Computed values

DFT-PBE gives hexagonal nickel antimonide (at a pressure of 10 GPa) a DOS near E_F (about ±0.2 eV) of 0.435 states/eV per atom. WC predicts that W3Ru [Pm-3m, #221] (in the W3Ni lattice) has a DOS near E_F (about ±0.2 eV) of 0.907 states/eV per atom and an average Fermi velocity of 6.332 10⁵ m/s.